First-principles data

formula & space group & system & method & remark & result \\
\hline
LaNiIn4 & Cmcm, No. 63 & r²SCAN meta-GGA geometry, axes labelled b, c, a from longest to shortest & HSE06 + Boltzmann transport with a constant mean free path & the same calculation in r2SCAN missed its lab check & 1/(e·abs(mean R_H)) at 295 K 1.95 ×10²² cm⁻³; 295 K Hall mobility per nm of MFP 1.60 cm²/(V s) \\
ScAu & Pm-3m, No. 221 & crystal structure from r2SCAN & r2SCAN + Boltzmann transport with a constant mean free path & this method missed its lab check; the lattice has imaginary phonons at 295 K in one or more functionals & 1/(e·abs(mean R_H)) at 295 K 10.7 ×10²² cm⁻³; 295 K Hall mobility per nm of MFP 0.604 cm²/(V s) \\
ψ-Au3In2 & - & crystal structure from r2SCAN & PBEsol + Boltzmann transport with a constant mean free path & the same calculation in r2SCAN missed its lab check; the lattice has imaginary phonons at 295 K in one or more functionals & 1/(e·abs(mean R_H)) at 295 K 9.74 ×10²² cm⁻³; 295 K Hall mobility per nm of MFP 0.515 cm²/(V s) \\
BaBi3 & Pm-3m, No. 221 & crystal structure from r2SCAN & r2SCAN + Boltzmann transport with a constant mean free path & this method missed its lab check; without dispersion, so weakly bound layers or chains may lie too far apart; the lattice has imaginary phonons at 295 K in one or more functionals; the bands' parts of the mean Hall coefficient nearly cancel, so unequal scattering could change even its sign & 1/(e·abs(mean R_H)) at 295 K 4.90 ×10²² cm⁻³; 295 K Hall mobility per nm of MFP 0.948 cm²/(V s) \\
Zr2NiP2 & P63/mmc, No. 194 & crystal structure from r2SCAN & r2SCAN + Boltzmann transport with a constant mean free path & this method missed its lab check & 1/(e·abs(mean R_H)) at 295 K 0.470 ×10²² cm⁻³; 295 K Hall mobility per nm of MFP 3.02 cm²/(V s) \\
L21 YAu2In & - & crystal structure from r2SCAN & PBEsol + Boltzmann transport with a constant mean free path & the same calculation in r2SCAN missed its lab check; the mean Hall coefficient's sign depends on the scattering that is assumed & 1/(e·abs(mean R_H)) at 295 K 3.78 ×10²² cm⁻³; 295 K Hall mobility per nm of MFP 1.43 cm²/(V s) \\
YNiSn & Pnma, No. 62 & r²SCAN meta-GGA geometry, axes labelled c, a, b from longest to shortest & LAK + Boltzmann transport with a constant mean free path & the same calculation in r2SCAN missed its lab check; so anisotropic that a polycrystal's value can lie far from the mean & 1/(e·abs(mean R_H)) at 295 K 2.40 ×10²² cm⁻³; 295 K Hall mobility per nm of MFP 1.47 cm²/(V s) \\
alpha-La3Al11 & - & crystal structure from r²SCAN, cell edges a, b, c in order of increasing length & PBEsol + Boltzmann transport with a constant mean free path & the same calculation in r2SCAN missed its lab check; the mean Hall coefficient's sign depends on the scattering that is assumed & 1/(e·abs(mean R_H)) at 295 K 2.67 ×10²² cm⁻³; 295 K Hall mobility per nm of MFP 0.963 cm²/(V s) \\
LaPd2Al3 & P6/mmm, No. 191 & crystal structure from r2SCAN & r2SCAN + Boltzmann transport with a constant mean free path & this method missed its lab check; the bands' parts of the mean Hall coefficient nearly cancel, so unequal scattering could change even its sign & 1/(e·abs(mean R_H)) at 295 K 9.63 ×10²² cm⁻³; 295 K Hall mobility per nm of MFP 0.546 cm²/(V s) \\
palladium triphosphide (PdP3) & Im-3, No. 204 & crystal structure from r2SCAN & PBEsol + Boltzmann transport with a constant mean free path & the same calculation in r2SCAN missed its lab check & 1/(e·abs(mean R_H)) at 295 K 1.65 ×10²² cm⁻³; 295 K Hall mobility per nm of MFP 1.60 cm²/(V s) \\
In3S4 & Fd-3m, No. 227 & crystal structure from r2SCAN & LAK + Boltzmann transport with a constant mean free path & the same calculation in r2SCAN missed its lab check & 1/(e·abs(mean R_H)) at 295 K 0.692 ×10²² cm⁻³; 295 K Hall mobility per nm of MFP 3.79 cm²/(V s) \\
Sc4NCl6 & Pbam, No. 55 & r2SCAN-relaxed structure, c < a < b & HSE06 + Boltzmann transport with a constant mean free path & the same calculation in r2SCAN missed its lab check; so anisotropic that a polycrystal's value can lie far from the mean; numerically unsure, as it hardly conducts in one direction & 1/(e·abs(mean R_H)) at 295 K 0.383 ×10²² cm⁻³ \\
RuSn2 & I4/mcm, No. 140 & crystal structure from r2SCAN & r2SCAN with spin–orbit coupling + Boltzmann transport with a constant mean free path & the same calculation in r2SCAN missed its lab check & 1/(e·abs(mean R_H)) at 295 K 3.86 ×10²² cm⁻³; 295 K Hall mobility per nm of MFP 1.44 cm²/(V s) \\
LuRh4B4 & P42/nmc & r2SCAN structure & r2SCAN + Boltzmann transport with a constant mean free path & this method missed its lab check & 1/(e·abs(mean R_H)) at 295 K 5.02 ×10²² cm⁻³; 295 K Hall mobility per nm of MFP 0.909 cm²/(V s) \\
Zr5Sn4 & P63/mcm, No. 193 & crystal structure from r2SCAN & HSE06 + Boltzmann transport with a constant mean free path & the same calculation in r2SCAN missed its lab check; so anisotropic that a polycrystal's value can lie far from the mean & 1/(e·abs(mean R_H)) at 295 K 2.91 ×10²² cm⁻³; 295 K Hall mobility per nm of MFP 0.929 cm²/(V s) \\
SrCd & Pm-3m & r2SCAN structure & PBEsol + Boltzmann transport with a constant mean free path & the same calculation in r2SCAN missed its lab check & 1/(e·abs(mean R_H)) at 295 K 8.39 ×10²² cm⁻³; 295 K Hall mobility per nm of MFP 0.497 cm²/(V s) \\
Lu5Sn3 & P63/mcm & r2SCAN structure & r2SCAN with spin–orbit coupling + Boltzmann transport with a constant mean free path & the same calculation in r2SCAN missed its lab check; may not be converged & 1/(e·abs(mean R_H)) at 295 K 0.593 ×10²² cm⁻³; 295 K Hall mobility per nm of MFP 2.56 cm²/(V s) \\
TaBe12 & I4/mmm, No. 139 & crystal structure from r2SCAN & r2SCAN + Boltzmann transport with a constant mean free path & this method missed its lab check & 1/(e·abs(mean R_H)) at 295 K 3.09 ×10²² cm⁻³; 295 K Hall mobility per nm of MFP 1.29 cm²/(V s) \\
LaPd2In & P63/mmc & r2SCAN structure & HSE06 + Boltzmann transport with a constant mean free path & the same calculation in r2SCAN missed its lab check & 1/(e·abs(mean R_H)) at 295 K 2.68 ×10²² cm⁻³; 295 K Hall mobility per nm of MFP 1.68 cm²/(V s) \\
BaMg2Sn2 & P4/nmm, No. 129 & crystal structure from r2SCAN & HSE06 + Boltzmann transport with a constant mean free path & the same calculation in r2SCAN missed its lab check; may not be converged; so anisotropic that a polycrystal's value can lie far from the mean & 1/(e·abs(mean R_H)) at 295 K 1.21 ×10²² cm⁻³; 295 K Hall mobility per nm of MFP 1.03 cm²/(V s) \\
RhSn4 & I41/acd, No. 142 & crystal structure from r2SCAN & r2SCAN + Boltzmann transport with a constant mean free path & this method missed its lab check; the bands' parts of the mean Hall coefficient nearly cancel, so unequal scattering could change even its sign & 1/(e·abs(mean R_H)) at 295 K 9.08 ×10²² cm⁻³; 295 K Hall mobility per nm of MFP 0.309 cm²/(V s) \\
CaPtSi & P21/c & r2SCAN structure, axes b < a < c & r2SCAN with spin–orbit coupling + Boltzmann transport with a constant mean free path & the same calculation in r2SCAN missed its lab check & 1/(e·abs(mean R_H)) at 295 K 2.27 ×10²² cm⁻³; 295 K Hall mobility per nm of MFP 0.702 cm²/(V s) \\
tungsten diarsenide (WAs2) & C2/m, No. 12 & r2SCAN-relaxed structure, b < c < a & PBEsol + Boltzmann transport with a constant mean free path & the same calculation in r2SCAN missed its lab check; so anisotropic that a polycrystal's value can lie far from the mean & 1/(e·abs(mean R_H)) at 295 K 3.40 ×10²² cm⁻³; 295 K Hall mobility per nm of MFP 0.842 cm²/(V s) \\
SrZn5 & Pnma, No. 62 & r2SCAN-relaxed structure, b < c < a & PBEsol + Boltzmann transport with a constant mean free path & the same calculation in r2SCAN missed its lab check & 1/(e·abs(mean R_H)) at 295 K 2.34 ×10²² cm⁻³; 295 K Hall mobility per nm of MFP 1.42 cm²/(V s) \\
beta-ZrSi & Cmcm & r2SCAN structure, axes c < a < b & r2SCAN with spin–orbit coupling + Boltzmann transport with a constant mean free path & the same calculation in r2SCAN missed its lab check & 1/(e·abs(mean R_H)) at 295 K 0.606 ×10²² cm⁻³; 295 K Hall mobility per nm of MFP 4.34 cm²/(V s) \\
CaNiIn2 & Cmcm, No. 63 & r²SCAN meta-GGA geometry, axes labelled b, c, a from longest to shortest & r2SCAN with spin–orbit coupling + Boltzmann transport with a constant mean free path & the same calculation in r2SCAN missed its lab check & 1/(e·abs(mean R_H)) at 295 K 12.6 ×10²² cm⁻³; 295 K Hall mobility per nm of MFP 0.332 cm²/(V s) \\
hcp magnesium & - & crystal structure from r2SCAN & HSE06 + Boltzmann transport with a constant mean free path & the same calculation in r2SCAN missed its lab check & 1/(e·abs(mean R_H)) at 295 K 49.4 ×10²² cm⁻³; 295 K Hall mobility per nm of MFP 0.124 cm²/(V s) \\
Mo3CoB3 & Cmcm, No. 63 & crystal structure from r²SCAN, cell edges a, b, c in order of increasing length & r2SCAN + Boltzmann transport with a constant mean free path & this method missed its lab check; the bands' parts of the mean Hall coefficient nearly cancel, so unequal scattering could change even its sign & 1/(e·abs(mean R_H)) at 295 K 13.1 ×10²² cm⁻³; 295 K Hall mobility per nm of MFP 0.306 cm²/(V s) \\
Ba2Cu3P4 & Ibam, No. 72 & r2SCAN-relaxed structure, c < a < b & r2SCAN + Boltzmann transport with a constant mean free path & this method missed its lab check & 1/(e·abs(mean R_H)) at 295 K 0.638 ×10²² cm⁻³; 295 K Hall mobility per nm of MFP 3.33 cm²/(V s) \\
zirconium tin carbide MAX phase & - & crystal structure from r2SCAN & LAK + Boltzmann transport with a constant mean free path & the same calculation in r2SCAN missed its lab check & 1/(e·abs(mean R_H)) at 295 K 3.89 ×10²² cm⁻³; 295 K Hall mobility per nm of MFP 1.09 cm²/(V s) \\
CaRhSn2 & Cmcm, No. 63 & r²SCAN meta-GGA geometry, axes labelled b, c, a from longest to shortest & PBEsol + Boltzmann transport with a constant mean free path & the same calculation in r2SCAN missed its lab check & 1/(e·abs(mean R_H)) at 295 K 4.06 ×10²² cm⁻³; 295 K Hall mobility per nm of MFP 0.840 cm²/(V s) \\
La3HfSb5 & P63/mcm, No. 193 & crystal structure from r2SCAN & HSE06 + Boltzmann transport with a constant mean free path & the same calculation in r2SCAN missed its lab check; without dispersion, so weakly bound layers or chains may lie too far apart; may not be converged; so anisotropic that a polycrystal's value can lie far from the mean & 1/(e·abs(mean R_H)) at 295 K 0.514 ×10²² cm⁻³; 295 K Hall mobility per nm of MFP 2.98 cm²/(V s) \\